RPA@r2SCAN gives AuS₂Cl (C222₁) a ΔH_f of -0.1 eV atom⁻¹.
DFT (LDA) gives ZnHg₂STe₂ (I4̄m2) a ΔH_f of -0.3 eV atom⁻¹.
rev-vdW-DF2 gives Ge2W2S3Se5 (P3m1) a ΔH_f of -0.3 eV atom⁻¹.
DFT-r2SCAN gives manganese monophosphide (MnP) (Pnma) (remark: doubtful) a ΔH_f of -0.5 eV atom⁻¹. Experimentally, it has a formation enthalpy of -113 kJ/mol.
DFT-PBEsol predicts that Ni₂PdPt₂Fe₂ (C2/m) has a ΔH_f of -0.1 eV atom⁻¹.
PET-MAD-S 1.6 (machine-learned potential) gives SnZrPtSe₆ (P3̄1c) (remark: doubtful: it includes the strain energy of another functional's geometry) a ΔH_f of -0.8 eV atom⁻¹.
r2SCAN+rVV10 gives Ni₅GeS₂ (I4/mmm) a ΔH_f of -0.4 eV atom⁻¹.
DFT (LDA) predicts that Zn₄PdPt₅ (P4/mmm) (remark: doubtful: it includes the strain energy of another functional's geometry) has a ΔH_f of -0.5 eV atom⁻¹.
DFT (LDA) gives NbRb₂Cl₆ (Fm3̄m) (remark: doubtful: it includes the strain energy of another functional's geometry) a ΔH_f of -1.8 eV atom⁻¹. When NbRb2Cl6 (Fm-3m) is measured, the formation enthalpy is -1619 kJ/mol.
AM05 gives iron digermanide (FeGe₂) (P4/mmm) (in the ferromagnetic phase) (remark: doubtful: it includes the strain energy of another functional's geometry) a ΔH_f of -0.2 eV atom⁻¹.
OFR2 gives silicon monophosphide (SiP) (P6₃mc) (remark: doubtful: it includes the strain energy of another functional's geometry) a ΔH_f of 0.1 eV atom⁻¹. Experiment gives SiP (Cmc21) a formation enthalpy of -15 kcal/mol, or -0.325 eV/atom.
SevenNet-l3i5 (machine-learned potential) gives In6AlAs6P (R3m) a ΔH_f of -0.3 eV atom⁻¹.
PET-OMat-S (machine-learned potential) predicts that Rh₃Cr (Pmmn) has a ΔH_f of -0.1 eV atom⁻¹.
DFT-PBEsol predicts that GaSeS (P1) has a ΔH_f of -0.5 eV atom⁻¹.
r2SCAN+D3(BJ) predicts that Hf₃SSe₃Te₂ (Cm) has a ΔH_f of -1.4 eV atom⁻¹.
DFT-PBEsol predicts that AuScCaSe₃ (P2₁/m) has a ΔH_f of -1.4 eV atom⁻¹.
BEEF-vdW gives Ni₂Pt₃Fe₄ (C2/m) (remark: doubtful: it includes the strain energy of another functional's geometry) a ΔH_f of -0.1 eV atom⁻¹.
MACE-MPA-0 (machine-learned potential) gives SnZnAu₂S₄ (P4̄2c) a ΔH_f of -0.2 eV atom⁻¹.
DFT-PBEsol predicts that SnMn₃ (Pm3̄n) (remark: not the ground state) has a ΔH_f of 0.2 eV atom⁻¹.
DFT-r2SCAN gives SnReSe4 (C2/m) (remark: doubtful: it includes the strain energy of another functional's geometry) a ΔH_f of -0.3 eV atom⁻¹.
PET-MAD-S 1.6 (machine-learned potential) predicts that HgCu₂GeSe₂Te₂ (C2) has a ΔH_f of -0.2 eV atom⁻¹.
DFT-PBEsol predicts that Ni₂La₃C₆ (I4/mmm) has a ΔH_f of 0.8 eV atom⁻¹.
r2SCAN+SOC gives PbCa₃H₂ (Cmcm) a ΔH_f of -0.7 eV atom⁻¹.
rev-vdW-DF2 gives InLuCl₆ (C2/c) a ΔH_f of -1.8 eV atom⁻¹.
DFT-PBEsol gives Mo₅NbW₄ (P4/mmm) a ΔH_f of 0.0 eV atom⁻¹.
DFT-r2SCAN gives SnSc₆GeSe₄ (C2/m) a ΔH_f of -1.5 eV atom⁻¹.
SOGGA predicts that Lu2BiO2 (I4/mmm) has a ΔH_f of -2.7 eV atom⁻¹.
DFT-PBEsol gives KCaClBr2 (Cmcm) a ΔH_f of -2.2 eV atom⁻¹.
PET-OMat-S+D3(BJ) (machine-learned potential) predicts that HgN₆ (P2₁/c) has a ΔH_f of 0.5 eV atom⁻¹. When HgN6 (Pca21) is measured, the formation enthalpy is 133 kcal/mol (single crystal, 298 K).
DFT-r2SCAN gives ScLaOSe₂ (P4/nmm) a ΔH_f of -2.7 eV atom⁻¹.
DFT-PBEsol predicts that Sn₄Mn₄YSm₂ (Immm) has a ΔH_f of -0.2 eV atom⁻¹.
optB88-vdW predicts that SnGeSSe (P2₁/m) (remark: doubtful: it includes the strain energy of another functional's geometry) has a ΔH_f of -0.4 eV atom⁻¹.